Computed values

At the DD-r²SCAN level, the vacancy–phosphorus complex (V_N–P_Si) in beta-N4Si3 (lowest-energy configuration for each charge state) (remark: not checked against measurements) shows a lowest principal value of the elastic dipole (positive if it expands the crystal) (charge +2, Fermi level at the valence band top) of -14.4 eV, a middle principal value of the elastic dipole (positive if it expands the crystal) (charge +2, Fermi level at the valence band top) of -5.1 eV and a highest principal value of the elastic dipole (positive if it expands the crystal) (charge +2, Fermi level at the valence band top) of 8.8 eV. At the r2SCAN level, the vacancy–scandium complex (V_Al–Sc_Al) in AlN (at the energy minimum of the migration path) (remark: a rival form or path lies close; not checked against measurements) shows a lowest principal value of the elastic dipole (positive if it expands the crystal) (charge -3, Fermi level at the valence band top) of -15.0 eV, a middle principal value of the elastic dipole (positive if it expands the crystal) (charge -3, Fermi level at the valence band top) of 32.8 eV and a highest principal value of the elastic dipole (positive if it expands the crystal) (charge -3, Fermi level at the valence band top) of 35.2 eV. At the HSE06 level, Al on La's site next to a vacancy of O in hexagonal La2O3 (P-3m1) (in its lowest form at each charge) (remark: not checked against measurements) shows a lowest principal value of the elastic dipole (positive if it expands the crystal) (charge 0) of -7.4 eV, a middle principal value of the elastic dipole (positive if it expands the crystal) (charge 0) of -6.5 eV and a highest principal value of the elastic dipole (positive if it expands the crystal) (charge 0) of 3.4 eV. According to r2SCAN, a cadmium dopant on a hafnium site (Cd_Hf) in monoclinic HfO2 (lowest-energy configuration for each charge state) (remark: not checked against measurements) has a lowest principal value of the elastic dipole (positive if it expands the crystal) (charge 0) of 3.9 eV, a middle principal value of the elastic dipole (positive if it expands the crystal) (charge 0) of 12.1 eV and a highest principal value of the elastic dipole (positive if it expands the crystal) (charge 0) of 15.3 eV. According to r2SCAN, Tc on Ga's site in β-Ga2O3 (in its lowest form at each charge) (remark: the supercell may bias an open shell's anisotropy; not checked against measurements) has a lowest principal value of the elastic dipole (positive if it expands the crystal) (charge 0) of 3.9 eV, a middle principal value of the elastic dipole (positive if it expands the crystal) (charge 0) of 5.2 eV and a highest principal value of the elastic dipole (positive if it expands the crystal) (charge 0) of 8.2 eV. At the DD-r²SCAN level, an iron dopant on a gallium site (Fe_Ga) in GaInO4Zn (P2/m) (cation-ordered structure, lowest-energy configuration for each charge state) (remark: the supercell may bias an open shell's anisotropy; not checked against measurements) shows a lowest principal value of the elastic dipole (positive if it expands the crystal) (charge +1, Fermi level at the valence band top) of -0.1 eV, a middle principal value of the elastic dipole (positive if it expands the crystal) (charge +1, Fermi level at the valence band top) of 1.0 eV and a highest principal value of the elastic dipole (positive if it expands the crystal) (charge +1, Fermi level at the valence band top) of 2.2 eV. According to DD-r²SCAN, a magnesium dopant on a zinc site (Mg_Zn) in OZn (lowest-energy configuration for each charge state) (remark: not checked against measurements) has a lowest principal value of the elastic dipole (positive if it expands the crystal) (charge 0) of -0.4 eV, a middle principal value of the elastic dipole (positive if it expands the crystal) (charge 0) of 0.0 eV and a highest principal value of the elastic dipole (positive if it expands the crystal) (charge 0) of 0.0 eV. At the PBEsol level, lithium in an interstitial position (Li_i) in α-quartz GeO2 (P3_121) (at the energy minimum of the migration path) (remark: not checked against measurements) shows a lowest principal value of the elastic dipole (positive if it expands the crystal) (charge +1, Fermi level at the valence band top) of 1.4 eV, a middle principal value of the elastic dipole (positive if it expands the crystal) (charge +1, Fermi level at the valence band top) of 1.8 eV and a highest principal value of the elastic dipole (positive if it expands the crystal) (charge +1, Fermi level at the valence band top) of 2.2 eV. At the HSE06 level, a carbon dopant on an oxygen site (C_O) in monoclinic O2Zr (P2_1/c) (lowest-energy configuration for each charge state) (remark: the supercell may bias an open shell's anisotropy; not checked against measurements) shows a lowest principal value of the elastic dipole (positive if it expands the crystal) (charge +3, Fermi level at the valence band top) of -4.7 eV, a middle principal value of the elastic dipole (positive if it expands the crystal) (charge +3, Fermi level at the valence band top) of 2.2 eV and a highest principal value of the elastic dipole (positive if it expands the crystal) (charge +3, Fermi level at the valence band top) of 7.9 eV. At the r2SCAN level, Pt on Si's site in zinc-blende SiGe (F-43m) (an ordered alloy, in its lowest form at each charge) (remark: the spin is unsure; not checked against measurements) shows a lowest principal value of the elastic dipole (positive if it expands the crystal) (charge -1, Fermi level at the valence band top) of -5.9 eV, a middle principal value of the elastic dipole (positive if it expands the crystal) (charge -1, Fermi level at the valence band top) of -0.3 eV and a highest principal value of the elastic dipole (positive if it expands the crystal) (charge -1, Fermi level at the valence band top) of 8.7 eV. At the HSE06 level, S on Si's site next to interstitial F in diamond cubic Si (Fd-3m) (in its lowest form at each charge) shows a lowest principal value of the elastic dipole (positive if it expands the crystal) (charge 0) of 0.0 eV, a middle principal value of the elastic dipole (positive if it expands the crystal) (charge 0) of 0.0 eV and a highest principal value of the elastic dipole (positive if it expands the crystal) (charge 0) of 17.4 eV. At the RPBE level, a platinum dopant on an aluminum site (Pt_Al) in khatyrkite (Al2Cu) (remark: not checked against measurements) shows a lowest principal value of the elastic dipole (positive if it expands the crystal) of -5.1 eV, a middle principal value of the elastic dipole (positive if it expands the crystal) of -1.3 eV and a highest principal value of the elastic dipole (positive if it expands the crystal) of 1.5 eV.